Relaxed structures from a DFT study of interstitial O near the interface of amorphous HfO2 on amorphous Al2O3

They can include metastable forms and reference structures, such as a clean host or a free molecule. Learned potentials proposed many of the starting structures, and made any amorphous part.

A periodic cell (Al52Hf40O159), relaxed in r2SCAN:
251
Lattice="11 0 0 0 11 0 0 0 23.3476" pbc="T T T"
O 0.683 4.467 0.132
Al 7.69 5.682 0.056
Al 3.304 7.104 0.106
Hf 10.996 6.5 0.2
Hf 1.111 9.392 0.342
Hf 4.637 2.169 0.404
O 9.587 3.074 0.516
O 7.245 7.303 0.508
O 2.321 0.091 0.58
O 3.716 5.383 0.641
Hf 8.098 1.812 0.82
O 10.075 8.29 1.078
Hf 8.052 8.961 1.051
Hf 4.468 9.961 1.063
O 1.611 7.483 1.248
O 4.275 7.896 1.418
O 8.595 10.998 1.493
O 0.851 1.897 1.655
O 7.362 4.948 1.66
O 6.311 9.832 1.76
O 4.357 1.011 1.968
O 4.965 3.516 1.984
Hf 10.94 3.735 2.091
O 10.162 5.732 2.053
Hf 5.076 5.496 2.233
O 0.953 9.633 2.431
O 6.951 1.708 2.59
Hf 2.261 0.67 2.695
O 3.446 9.969 2.818
O 1.573 4.345 2.914
Hf 2.67 8.14 3.127
Hf 10.507 8.07 3.079
O 8.408 8.947 3.14
O 3.594 6.397 3.297
Hf 8.298 5.214 3.414
Hf 7.32 10.855 3.376
O 9.468 3.455 3.531
O 6.472 6.384 3.561
Hf 5.237 2.523 3.767
O 1.04 7.011 3.922
O 3.321 1.838 4.001
O 9.306 6.898 4.221
O 4.51 4.48 4.273
O 8.976 0.473 4.404
O 1.154 0.758 4.388
O 6.992 3.833 4.365
Hf 2.425 5.161 4.429
O 6.194 9.617 4.576
Hf 7.39 7.879 4.738
O 10.73 9.014 4.932
O 6.543 1.315 5.049
Hf 8.398 2.409 5.044
O 3.112 8.468 5.055
O 1.863 3.518 5.507
Hf 10.671 10.959 5.453
O 7.769 5.895 5.67
Hf 5.763 5.436 5.764
Hf 2.446 1.517 5.911
O 5.683 7.473 5.905
O 4.064 0.212 6.039
O 4.48 2.59 6.009
Hf 10.879 7.193 6.042
Hf 4.62 9.263 5.964
O 10.265 1.942 6.116
O 10.323 5.164 6.127
O 1.654 6.064 6.176
O 8.364 8.744 6.189
O 5.423 3.457 6.69
O 8.253 3.262 6.846
O 1.361 10.967 6.756
O 4.043 5.568 7.017
Hf 0.851 4.221 7.118
Hf 5.63 1.252 7.171
O 1.08 8.223 7.374
O 9.907 10.595 7.436
O 7.733 0.906 7.477
Hf 8.631 5.192 7.452
Hf 7.918 9.899 7.63
O 5.881 10.182 7.615
O 1.742 2.429 7.751
O 6.578 5.284 7.762
Hf 2.757 6.969 7.824
O 9.685 7.059 7.766
O 3.794 8.734 7.896
Hf 9.473 1.846 8.034
O 10.22 3.815 8.387
Hf 0.698 9.971 8.38
O 3.942 0.9 8.583
O 1.505 5.492 8.561
Hf 5.066 4.384 8.706
O 5.925 2.466 8.867
O 0.045 0.891 9.334
O 8.439 9.245 9.394
Hf 4.334 10.027 9.415
O 8.58 5.532 9.519
O 4.187 6.082 9.513
Hf 2.281 1.773 9.601
O 3.29 3.64 9.604
O 2.194 10.444 9.706
Hf 9.532 7.378 9.836
O 0.069 8.744 9.936
O 8.898 2.257 9.958
O 2.321 7.417 10.098
O 5.804 8.544 10.067
O 5.964 0.04 10.341
Hf 2.254 5.286 10.411
O 0.916 3.744 10.542
Hf 9.674 4.087 10.51
Hf 5.643 1.98 10.801
O 5.734 4.093 10.761
O 10.666 6.076 10.998
Hf 4.54 7.32 11.063
Hf 7.307 9.64 11.066
O 3.763 1.564 11.207
Hf 10.237 0.878 11.261
O 3.689 9.172 11.299
Hf 1.576 8.974 11.413
O 8.469 7.898 11.49
O 1.337 1.445 11.576
O 8.3 0.32 11.737
O 8.323 4.485 12.027
O 10.224 2.721 12.101
Al 6.595 4.834 12.056
O 3.273 5.957 12.099
O 6.208 6.572 12.061
O 10.99 10.157 12.106
Al 0.933 3.167 12.229
Al 2.792 1.214 12.701
O 6.499 2.11 12.653
Al 10.814 6.3 12.765
O 1.167 7.496 12.87
Al 7.58 7.375 12.983
O 6.908 9.128 13
O 0.723 4.788 13.073
O 2.143 10.466 13.21
Al 8.146 1.362 13.299
O 2.295 2.902 13.364
O 4.284 0.643 13.613
O 9.141 6.352 13.559
O 9.833 0.752 13.685
Al 2.772 6.621 13.685
O 6.624 4.624 13.835
O 3.617 8.207 13.944
Al 0.343 10.697 13.877
Al 8.417 4.57 13.966
Al 5.65 1.576 14.149
Al 3.615 10.031 14.241
O 8.655 2.833 14.273
O 7.044 0.509 14.5
O 4.397 5.892 14.514
Al 1.553 4.085 14.679
O 6.797 7.315 14.734
Al 6.863 9.75 14.665
O 0.875 1.215 14.883
Al 10.23 2.128 14.911
Al 4.948 7.553 15.027
Al 5.421 4.629 15.11
O 1.957 5.839 15.097
O 10.842 9.645 15.209
O 5.235 2.83 15.338
O 10.848 3.829 15.318
O 5.209 9.514 15.28
O 8.244 9.193 15.617
O 8.43 5.208 15.784
O 3.071 10.791 15.757
Al 8.216 7.318 15.906
Al 2.204 1.331 16.035
O 2.414 3.19 15.993
O 9.987 7.082 16.211
O 9.655 1.223 16.322
Al 9.342 10.424 16.347
Al 10.241 5.181 16.431
Al 0.067 8.455 16.499
O 4.332 7.393 16.682
Al 2.25 6.24 16.838
O 5.851 4.886 16.87
Al 4.358 10.297 16.988
Al 5.494 2.415 17.116
O 5.275 0.748 17.241
O 1.628 7.911 17.158
O 7.241 2.841 17.327
Al 7.638 4.644 17.311
O 0.707 5.495 17.369
O 7.361 7.177 17.49
Al 8.504 1.653 17.554
O 10.351 9.688 17.627
O 8.022 10.971 17.602
O 2.463 1.531 17.746
Al 2.53 3.373 17.789
Al 5.619 7.637 17.836
O 9.565 4.354 17.914
O 3.186 5.173 17.906
O 5.555 9.361 18.036
O 2.975 10.054 18.193
O 4.396 3.155 18.389
Al 4.902 4.975 18.451
Al 2.135 8.643 18.695
Al 6.926 10.219 18.717
O 1.147 3.531 18.951
Al 0.128 5.038 19.041
O 7.595 5.108 19.048
O 9.107 2.053 19.129
Al 2.671 0.487 19.248
O 5.307 6.579 19.178
Al 10.684 10.359 19.233
Al 8.015 6.946 19.264
O 0.847 0.611 19.548
O 9.748 6.814 19.469
O 7.712 8.843 19.517
Al 8.786 3.83 19.578
O 0.673 8.965 19.663
O 1.121 6.209 19.997
O 3.044 7.881 19.968
O 6.694 0.41 20.081
Al 0.975 2.285 20.194
O 2.729 1.981 20.277
O 5.322 4.423 20.259
Al 3.959 3.193 20.39
Al 0.008 7.524 20.427
O 9.444 10.803 20.377
Al 8.24 1.283 20.526
O 10.23 4.221 20.538
O 3.725 10.613 20.555
Al 2.685 6.275 20.835
O 7.807 3.036 20.859
Al 5.713 6.073 20.996
O 7.258 6.952 20.963
Al 5.258 0.252 21.228
O 2.973 4.491 21.177
Al 7.245 8.679 21.218
Al 3.936 8.855 21.182
O 5.047 2.2 21.399
O 5.643 9.328 21.469
Al 6.35 3.466 21.649
O 4.304 6.925 21.767
O 0.407 2.372 21.897
O 0.06 8.032 22.137
Al 9.518 10.652 22.12
O 8.452 1.028 22.307
Al 10.299 3.84 22.331
O 6.38 5.068 22.389
O 8.378 9.342 22.4
O 1.938 6.3 22.486
O 9.367 5.473 22.754
O 3.017 8.902 22.794
Al 2.473 4.511 22.948
O 0.051 10.913 22.895
O 5.1 0.298 23.001
Al 1.253 1.484 23.276
O 2.757 2.729 23.255
O 6.551 2.688 23.298

A periodic cell (Al52Hf40O159, charge -2), relaxed in r2SCAN:
251
Lattice="11 0 0 0 11 0 0 0 23.3476" pbc="T T T"
O 0.682 4.438 0.085
Hf 10.946 6.487 0.132
O 7.069 7.434 0.117
Al 3.173 7.094 0.17
Hf 1.143 9.428 0.292
Hf 4.61 2.105 0.379
O 2.377 0.089 0.52
O 9.62 3.022 0.537
O 3.631 5.37 0.579
Hf 8.141 1.736 0.831
O 1.504 7.524 1.132
Hf 4.526 9.885 1.102
O 10.005 8.077 1.237
O 7.44 5.095 1.416
O 4.412 7.707 1.402
Hf 8.056 8.79 1.39
O 8.569 10.901 1.489
O 0.889 1.838 1.632
Hf 5.359 5.579 1.678
O 4.977 3.564 1.862
O 4.358 0.963 1.979
O 10.344 5.668 1.999
O 6.267 9.803 1.998
Hf 0.057 3.709 2.118
O 0.79 9.82 2.238
O 7.044 1.741 2.604
Hf 2.123 0.5 2.7
O 3.351 9.753 2.769
O 1.717 4.236 2.945
O 7.315 7.145 2.862
Hf 0.258 7.857 2.973
Hf 8.432 5.489 3.227
O 4.479 5.992 3.408
O 8.527 9.255 3.393
Hf 5.149 2.372 3.539
O 9.563 3.598 3.506
Hf 7.487 10.958 3.528
O 1.987 6.931 3.56
Hf 3.753 7.935 3.61
O 3.295 1.551 4.045
O 7.028 4.144 4.044
O 9.767 6.927 4.137
O 0.996 0.743 4.385
O 9.081 0.737 4.509
Hf 2.685 5.048 4.463
O 5.482 8.401 4.471
O 4.403 3.844 4.592
O 0.337 8.867 4.731
Hf 7.474 8.081 4.821
Hf 8.422 2.683 4.984
O 6.415 1.77 5.098
O 6.848 10.232 5.319
Hf 10.621 10.606 5.382
O 1.873 3.467 5.543
O 7.528 6.146 5.465
O 3.246 8.379 5.573
Hf 5.826 4.812 5.777
O 1.368 6.038 5.85
Hf 2.366 1.448 5.899
O 9.099 8.914 5.949
Hf 10.562 7.275 6.073
O 4.176 0.422 6.215
O 10.12 2.471 6.242
O 10.009 5.267 6.206
O 4.028 5.878 6.192
Hf 4.94 9.404 6.278
O 7.639 3.64 6.572
O 1.316 10.886 6.679
O 6.632 8.322 6.839
Hf 0.599 4.2 6.938
O 4.864 3.334 7.042
Hf 5.755 1.492 7.239
Hf 2.745 7.113 7.213
O 7.821 1.012 7.425
O 0.939 8.22 7.354
Hf 7.864 9.871 7.39
O 9.938 10.701 7.388
Hf 8.393 5.318 7.541
O 1.488 2.391 7.782
O 6.331 5.436 7.752
O 9.4 7.155 7.811
O 5.852 10.49 7.948
O 3.82 8.754 7.997
Hf 9.592 1.769 8.088
O 1.559 5.523 8.244
O 9.953 3.925 8.393
Hf 0.67 9.964 8.406
O 3.916 1.063 8.789
Hf 5.079 4.302 8.848
O 6.129 2.484 9.059
O 4.097 6.102 9.347
O 8.334 9.379 9.314
O 10.976 0.804 9.391
O 3.222 3.684 9.547
Hf 4.288 10.119 9.48
Hf 2.23 1.863 9.615
O 8.382 5.598 9.584
O 2.147 10.462 9.71
Hf 9.391 7.478 9.845
O 10.977 8.768 9.932
O 8.944 2.24 9.969
O 5.743 8.583 10.117
Hf 2.164 5.41 10.152
O 2.208 7.456 10.22
O 0.836 3.863 10.512
Hf 9.569 4.143 10.503
O 5.761 0.036 10.66
Hf 5.549 1.988 10.931
O 5.575 4.112 10.895
O 10.523 6.133 10.986
Hf 4.414 7.321 10.954
Hf 7.241 9.69 11.031
Hf 10.154 0.938 11.306
O 3.651 1.731 11.331
O 3.609 9.175 11.348
Hf 1.511 8.989 11.432
O 8.366 7.953 11.491
O 1.245 1.518 11.582
O 8.208 0.39 11.769
O 8.204 4.494 12.039
O 3.194 5.939 12.045
O 10.155 2.809 12.107
Al 6.486 4.898 12.111
O 6.095 6.62 12.074
O 10.899 10.177 12.125
Al 0.86 3.275 12.205
Al 2.675 1.27 12.751
O 6.407 2.131 12.758
Al 10.724 6.337 12.753
O 1.077 7.52 12.905
Al 7.471 7.422 12.984
O 6.873 9.168 13.022
O 0.59 4.832 13.128
O 2.049 10.503 13.235
Al 8.055 1.376 13.342
O 2.147 2.929 13.416
O 9.04 6.385 13.559
Al 2.695 6.603 13.64
O 4.164 0.672 13.694
O 9.772 0.793 13.691
O 6.566 4.669 13.878
Al 0.254 10.697 13.887
Al 8.353 4.583 13.954
O 3.502 8.205 14.014
Al 5.561 1.556 14.229
O 8.584 2.851 14.31
Al 3.508 10.028 14.262
O 4.326 5.902 14.545
O 6.977 0.506 14.56
Al 1.46 4.075 14.705
Al 6.803 9.74 14.688
O 6.719 7.335 14.768
O 0.78 1.18 14.968
Al 10.146 2.115 14.958
Al 5.361 4.652 15.135
O 1.905 5.816 15.102
Al 4.865 7.564 15.056
O 10.757 9.627 15.215
O 5.145 9.511 15.308
O 5.164 2.866 15.363
O 10.779 3.8 15.372
O 8.176 9.177 15.655
O 8.376 5.212 15.81
O 2.974 10.72 15.807
Al 8.155 7.299 15.93
O 2.341 3.155 16.019
Al 2.144 1.282 16.073
O 9.942 7.066 16.22
O 9.502 1.168 16.333
Al 10.181 5.165 16.45
Al 9.283 10.369 16.391
Al 0.035 8.432 16.486
O 4.332 7.416 16.741
Al 2.182 6.201 16.835
O 5.827 4.875 16.894
Al 4.354 10.247 16.99
O 5.2 0.746 17.113
Al 5.427 2.404 17.11
O 1.597 7.885 17.148
Al 7.611 4.579 17.32
O 7.175 2.785 17.362
O 0.649 5.473 17.388
Al 8.383 1.542 17.612
O 7.355 7.2 17.559
O 10.336 9.651 17.643
O 2.429 1.492 17.781
Al 2.49 3.338 17.797
O 8.003 10.839 17.756
O 9.522 4.296 17.919
O 3.154 5.157 17.898
Al 5.617 7.638 17.891
O 5.58 9.364 18.124
O 2.985 10.014 18.226
O 4.344 3.128 18.397
Al 4.868 4.949 18.452
Al 2.121 8.607 18.684
Al 6.997 10.03 18.945
O 1.121 3.503 18.959
O 7.562 5.046 19.048
Al 0.075 5.004 19.057
O 9.051 1.988 19.153
O 5.306 6.536 19.215
Al 2.658 0.435 19.277
Al 10.656 10.314 19.261
Al 7.97 6.863 19.356
O 9.715 6.732 19.483
O 0.82 0.565 19.565
Al 8.751 3.768 19.585
O 0.66 8.92 19.65
O 7.626 8.639 19.83
O 1.084 6.183 19.986
O 3.025 7.849 19.96
O 6.685 0.347 20.158
Al 0.953 2.247 20.19
O 2.706 1.927 20.295
O 5.32 4.34 20.252
Al 3.939 3.136 20.394
Al 10.966 7.497 20.415
O 9.4 10.695 20.408
O 10.204 4.148 20.531
Al 8.233 1.221 20.573
O 3.727 10.545 20.598
Al 2.65 6.254 20.815
O 7.781 3.006 20.895
Al 5.613 5.967 21.006
O 2.955 4.469 21.13
O 7.276 6.651 21.108
Al 3.944 8.77 21.21
Al 5.273 0.13 21.286
O 5.004 2.14 21.435
O 5.632 9.225 21.563
Al 6.317 3.378 21.7
O 4.26 6.877 21.745
Al 7.2 8.381 21.685
O 0.41 2.345 21.885
O 10.958 8.053 22.105
Al 9.484 10.544 22.179
O 8.494 0.986 22.315
Al 10.291 3.78 22.346
O 1.887 6.297 22.44
O 6.141 4.971 22.511
O 8.384 9.293 22.637
O 9.354 5.439 22.664
O 3.068 8.85 22.845
O 0.066 10.909 22.829
Al 2.434 4.479 22.894
O 5.147 0.223 23.051
Al 7.654 5.792 23.083
O 2.755 2.712 23.205
Al 1.268 1.458 23.25
O 6.558 2.573 23.308

A periodic cell (Al52Hf40O159, charge -2), relaxed in r2SCAN:
251
Lattice="11 0 0 0 11 0 0 0 23.3476" pbc="T T T"
Al 7.795 5.7 0.017
Al 3.33 7.129 0.056
O 0.786 4.488 0.167
Hf 0.073 6.531 0.261
Hf 4.714 2.228 0.441
Hf 1.196 9.474 0.362
O 2.42 0.139 0.511
O 9.685 3.058 0.518
O 3.768 5.405 0.538
O 7.198 7.263 0.569
Hf 8.181 1.819 0.802
Hf 4.538 9.948 1.005
O 10.098 8.228 1.125
Hf 8.106 8.938 1.075
O 1.763 7.577 1.187
O 4.455 7.76 1.369
O 8.639 10.966 1.417
O 7.469 4.959 1.615
O 1.01 1.929 1.667
O 6.35 9.804 1.775
Hf 5.314 5.746 1.928
O 4.41 1.042 1.977
O 5.053 3.677 1.966
O 10.223 5.621 2.012
Hf 0.09 3.754 2.188
O 0.854 9.881 2.33
O 7.026 1.708 2.541
Hf 2.37 0.685 2.72
O 3.407 9.864 2.655
O 8.464 8.999 3.143
O 1.608 4.31 3.218
Hf 2.899 7.932 3.165
Hf 10.648 8.318 3.154
O 3.841 6.186 3.341
Hf 8.425 5.23 3.386
Hf 7.395 10.868 3.396
O 9.555 3.464 3.538
O 6.569 6.416 3.509
Hf 5.375 2.603 3.692
O 1.157 7.181 3.739
O 3.535 1.809 4.104
O 9.443 6.925 4.168
O 7.092 3.884 4.328
O 9.043 0.498 4.374
O 1.365 0.817 4.423
O 4.572 4.218 4.588
Hf 7.498 7.897 4.731
O 6.349 9.658 4.651
Hf 2.653 5.005 4.751
O 3.295 8.428 5.036
O 10.806 9.127 4.954
O 6.587 1.411 5.064
Hf 8.477 2.436 5.082
Hf 10.825 0.084 5.44
Hf 5.791 5.495 5.667
O 7.837 5.935 5.667
O 1.959 3.402 5.817
O 5.838 7.516 5.927
O 4.321 0.192 5.986
Hf 2.781 1.499 6.033
O 10.251 1.987 6.088
O 1.528 6.077 6.115
Hf 10.659 7.154 6.12
Hf 4.724 9.227 6.118
O 8.577 8.616 6.173
O 10.273 5.125 6.25
O 3.929 5.726 6.615
O 4.526 2.734 6.744
O 1.501 0.014 6.788
O 8.177 3.215 6.867
Hf 5.803 1.212 7.15
O 0.998 8.236 7.306
O 10.01 10.534 7.259
Hf 0.83 4.163 7.365
O 7.889 0.858 7.507
O 6.352 4.972 7.531
Hf 8.519 5.119 7.5
Hf 8.049 9.865 7.573
O 6.022 10.136 7.602
Hf 2.647 7.03 7.716
O 9.584 7.017 7.837
O 3.747 8.787 7.938
Hf 9.681 1.81 8.137
O 0.852 2.178 8.18
O 2.703 3.792 8.447
Hf 0.68 9.955 8.368
O 3.726 0.899 8.478
O 10.053 3.926 8.456
Hf 4.795 4.057 8.454
O 1.255 5.755 8.596
O 5.915 2.373 8.85
O 4.183 5.903 9.308
O 8.383 9.225 9.377
O 10.519 0.349 9.474
Hf 2.332 1.931 9.604
O 8.407 5.547 9.551
Hf 4.211 10.178 9.645
O 2.06 10.375 9.782
Hf 9.447 7.367 9.873
O 0.08 8.592 9.907
O 8.979 2.277 10.012
O 2.438 7.371 10.036
O 5.712 8.629 10.071
Hf 2.368 5.203 10.219
O 5.944 0.136 10.316
O 3.644 3.295 10.496
O 0.902 3.849 10.54
O 5.936 4.093 10.639
Hf 9.606 4.136 10.56
Hf 5.424 2.111 10.812
Hf 4.492 7.255 10.877
Hf 7.232 9.701 11.031
O 3.705 0.928 11.107
O 10.476 6.079 11.086
Hf 10.129 0.878 11.338
Hf 1.504 8.937 11.371
O 3.619 9.07 11.375
O 1.285 1.497 11.465
O 8.386 7.96 11.509
O 8.198 0.351 11.798
Al 6.577 4.857 12.015
O 3.249 5.954 12.022
O 6.141 6.582 12.026
O 8.306 4.521 12.104
O 10.927 10.126 12.133
O 10.221 2.776 12.165
Al 0.926 3.21 12.195
Al 2.71 1.116 12.614
O 6.355 2.124 12.664
Al 10.757 6.298 12.808
O 1.124 7.471 12.866
Al 7.478 7.416 12.959
O 6.802 9.165 12.986
O 0.695 4.797 13.119
O 2.062 10.452 13.22
Al 8.036 1.378 13.326
O 2.256 2.843 13.334
O 9.07 6.418 13.631
Al 2.718 6.61 13.615
O 4.177 0.652 13.654
O 9.751 0.743 13.71
O 6.573 4.64 13.828
Al 0.279 10.677 13.876
Al 8.358 4.581 13.975
O 3.51 8.2 14.027
Al 5.548 1.576 14.152
Al 3.53 10.018 14.248
O 8.579 2.836 14.299
O 6.949 0.522 14.528
O 4.354 5.881 14.503
Al 1.519 4.077 14.655
O 6.729 7.339 14.732
Al 6.802 9.751 14.656
O 0.818 1.2 14.888
Al 10.182 2.132 14.884
Al 4.877 7.544 15.02
Al 5.383 4.628 15.102
O 1.942 5.832 15.083
O 10.799 9.635 15.223
O 10.816 3.817 15.333
O 5.154 9.518 15.305
O 5.197 2.829 15.373
O 8.208 9.199 15.595
O 8.414 5.205 15.798
Al 8.21 7.301 15.839
O 3.02 10.78 15.779
Al 2.167 1.332 16.012
O 2.386 3.188 15.975
O 9.975 7.078 16.229
O 9.632 1.225 16.315
Al 9.32 10.421 16.33
Al 10.242 5.18 16.432
Al 0.048 8.453 16.511
O 4.301 7.363 16.694
Al 2.265 6.251 16.804
O 5.844 4.898 16.867
Al 4.341 10.29 16.971
Al 5.492 2.401 17.129
O 1.616 7.916 17.156
O 5.262 0.734 17.299
Al 7.621 4.66 17.319
O 7.232 2.849 17.356
O 0.719 5.498 17.359
O 7.369 7.173 17.464
Al 8.5 1.654 17.552
O 10.334 9.7 17.632
O 8.001 10.977 17.592
O 2.467 1.538 17.73
Al 2.527 3.377 17.766
Al 5.626 7.624 17.804
O 9.589 4.365 17.931
O 3.185 5.17 17.89
O 5.539 9.343 18.026
O 2.973 10.054 18.201
O 4.401 3.163 18.397
Al 4.896 4.982 18.438
Al 2.13 8.644 18.688
Al 6.894 10.234 18.695
O 1.167 3.534 18.947
Al 0.154 5.041 19.032
O 9.137 2.045 19.119
O 7.622 5.125 19.055
Al 2.696 0.496 19.234
O 5.323 6.579 19.163
Al 8.033 6.968 19.242
Al 10.699 10.367 19.233
O 9.756 6.848 19.491
O 7.702 8.859 19.491
O 0.867 0.619 19.553
Al 8.821 3.834 19.576
O 0.681 8.972 19.665
O 1.137 6.233 19.971
O 3.063 7.908 19.958
O 6.714 0.42 20.075
Al 1.011 2.294 20.195
O 2.764 1.982 20.267
O 5.359 4.43 20.259
Al 3.992 3.198 20.375
O 9.462 10.786 20.385
Al 8.271 1.276 20.515
O 10.266 4.213 20.548
Al 0.023 7.535 20.457
O 3.778 10.629 20.543
O 7.826 3.033 20.831
Al 2.71 6.294 20.796
Al 5.752 6.082 20.974
O 7.286 6.975 20.959
O 2.993 4.51 21.121
Al 5.294 0.287 21.242
Al 7.283 8.705 21.201
Al 3.994 8.87 21.156
O 5.082 2.222 21.401
O 5.688 9.354 21.489
Al 6.39 3.479 21.642
O 4.346 6.94 21.719
O 0.499 2.409 21.906
Al 9.553 10.641 22.137
O 0.094 8.056 22.16
O 8.489 1.026 22.286
Al 10.391 3.861 22.368
O 6.436 5.091 22.389
O 1.967 6.327 22.44
O 8.417 9.311 22.41
O 9.462 5.512 22.734
O 3.16 8.933 22.805
Al 2.527 4.533 22.9
O 0.101 10.942 22.868
O 5.185 0.345 23.018
O 2.855 2.767 23.223
Al 1.355 1.529 23.279
O 6.626 2.712 23.285
